{"compound": "(010) SrFeO2Cl surface", "space_group": "C2/m, #12", "system": "film thickness 7.8 Å", "method": "HSE06", "remark": "not the ground state", "surface energy [J/m2]": 0.54}
{"compound": "(101) Ru2CoAl3 surface", "space_group": "P4/mmm, #123", "system": "film thickness 13.9 Å", "method": "HSE06", "remark": "doubtful: it includes the strain energy of another functional's geometry", "surface energy [J/m2]": 2.77}
{"compound": "AlSiCN", "space_group": "P3m1", "system": "(11-20) surface, 6.2 Å film", "method": "r²SCAN", "surface energy [J/m2]": 2.62}
{"compound": "(010) Cs2AgNbS4 surface", "space_group": "Fddd, #70", "system": "film thickness 17.6 Å", "method": "HSE06", "surface energy [J/m2]": 0.19}
{"compound": "(110) ZrTi2Nb6 surface", "space_group": "C2/m, #12", "system": "film thickness 8.3 Å", "method": "r²SCAN", "surface energy [J/m2]": 2.25}
{"compound": "HfCo2Ga5", "space_group": "I4/mmm", "system": "(100) surface, 5.9 Å film", "method": "r²SCAN", "surface energy [J/m2]": 1.64}
{"compound": "(110) Sr2Ca surface", "space_group": "I4/mmm, #139", "system": "film thickness 14.5 Å", "method": "PBEsol", "surface energy [J/m2]": 0.42}
{"compound": "(101) MgLa2Co2 surface", "space_group": "P4/mbm, #127", "system": "film thickness 8.7 Å", "method": "HSE06", "remark": "doubtful: it includes the strain energy of another functional's geometry", "surface energy [J/m2]": 0.60}
{"compound": "(110) Nb5V surface", "space_group": "C2/m, #12", "system": "film thickness 6.1 Å", "method": "PET-OMAD-S (machine-learned potential)", "surface energy [J/m2]": 2.46}
{"compound": "(001) Pb2O3 surface", "space_group": "Pnma, #62", "system": "film thickness 8.8 Å", "method": "r²SCAN", "surface energy [J/m2]": 0.70}
{"compound": "(10-10) Mg3Y3CuZn2 surface", "space_group": "P-62m, #189", "system": "film thickness 6.4 Å", "method": "r²SCAN", "surface energy [J/m2]": 1.29}
{"compound": "(100) Sc5Co surface", "space_group": "C2/m, #12", "system": "film thickness 5.1 Å", "method": "HSEsol", "remark": "doubtful: it includes the strain energy of another functional's geometry", "surface energy [J/m2]": 1.25}
{"compound": "(11-20) KAuCl2 surface", "space_group": "P6_3/mmc, #194", "system": "film thickness 9.9 Å", "method": "r²SCAN", "surface energy [J/m2]": 0.11}
{"compound": "Ta3S4", "space_group": "P63/m", "system": "(0001) surface, 5.0 Å film", "method": "N12", "remark": "doubtful: it includes the strain energy of another functional's geometry", "surface energy [J/m2]": 1.07}
{"compound": "(100) Cu8Ge surface", "space_group": "I4/mmm, #139", "system": "film thickness 7.6 Å", "method": "MACE-MPA-0 (machine-learned potential)", "surface energy [J/m2]": 1.44}
{"compound": "(110) zinc-blende AlAs surface", "system": "film thickness 4.0 Å", "method": "PET-OMAD-S (machine-learned potential)", "surface energy [J/m2]": 0.68}
{"compound": "(100) HfVGe surface", "space_group": "P4/nmm, #129", "system": "film thickness 14.6 Å", "method": "HSE06", "remark": "doubtful: it includes the strain energy of another functional's geometry", "surface energy [J/m2]": 2.68}
{"compound": "(100) TaWAu surface", "space_group": "P4/nmm, #129", "system": "film thickness 8.2 Å", "method": "PET-OMAD-S (machine-learned potential)", "surface energy [J/m2]": 2.74}
{"compound": "(11-20) Au2SnSb surface", "space_group": "R3m, #160", "system": "film thickness 10.3 Å", "method": "PBEsol", "surface energy [J/m2]": 0.50}
{"compound": "TaNi4P2", "space_group": "P42/mnm", "system": "(001) surface, 7.0 Å film", "method": "PBEsol", "surface energy [J/m2]": 2.31}
{"compound": "Cs3VO2S2", "space_group": "Imm2", "system": "(100) surface, 16.3 Å film", "method": "PBEsol", "remark": "doubtful: the cells may differ in a second way, such as a distortion that only some of them made, so their differences needn't come from the stated change", "surface energy [J/m2]": 0.07}
{"compound": "(10-10) Ba2Ag surface", "space_group": "P-3m1, #164", "system": "film thickness 4.1 Å", "method": "r²SCAN+SOC", "surface energy [J/m2]": 0.47}
{"compound": "La4InTe3", "space_group": "I4/mmm", "system": "(100) surface, 12.8 Å film", "method": "MACE-MPA-0 (machine-learned potential)", "surface energy [J/m2]": 0.46}
{"compound": "(010) NiWO4 surface", "space_group": "P2/c, #13", "system": "film thickness 16.9 Å", "method": "PBEsol", "remark": "not the ground state", "surface energy [J/m2]": 1.14}
{"compound": "(100) HfAu4Ga surface", "space_group": "Cmmm, #65", "system": "film thickness 4.9 Å", "method": "SevenNet-l3i5 (machine-learned potential)", "surface energy [J/m2]": 0.60}
{"compound": "(11-20) LiBaAlF6 surface", "space_group": "P312, #149", "system": "film thickness 10.3 Å", "method": "r²SCAN", "surface energy [J/m2]": 0.61}
{"compound": "(11-20) SrLaPt2P2 surface", "space_group": "P-3m1, #164", "system": "film thickness 8.3 Å", "method": "r²SCAN+SOC", "remark": "doubtful: it includes the strain energy of another functional's geometry", "surface energy [J/m2]": 1.24}
{"compound": "(010) CuCd2GaS4 surface", "space_group": "Cm, #8", "system": "film thickness 9.7 Å", "method": "PBEsol", "surface energy [J/m2]": 0.35}
{"compound": "(010) Sc6PAs5 surface", "space_group": "C2/m, #12", "system": "film thickness 17.1 Å", "method": "SG4", "remark": "doubtful: it includes the strain energy of another functional's geometry", "surface energy [J/m2]": 1.49}
{"compound": "(10-11) Nb6Cr7 surface", "space_group": "R-3m, #166", "system": "film thickness 12.5 Å", "method": "SevenNet-0 (machine-learned potential)", "surface energy [J/m2]": 2.85}
{"compound": "(10-10) La3Ir2PtSn3 surface", "space_group": "P-62m, #189", "system": "film thickness 13.0 Å", "method": "HSE12s", "remark": "doubtful: it includes the strain energy of another functional's geometry", "surface energy [J/m2]": 1.13}
{"compound": "La2Rh2Pd", "space_group": "Immm", "system": "(100) surface, 6.9 Å film", "method": "r²SCAN+SOC", "remark": "doubtful: it includes the strain energy of another functional's geometry", "surface energy [J/m2]": 1.23}